Simulation summary

monoclinic RbPBr6 (space group C2/m, No. 12) | DFT (PBEsol) (remark: doubtful: the gap is so narrow that the bands may be inverted) | directionally averaged hole effective mass (harmonic mean): 0.758 m_e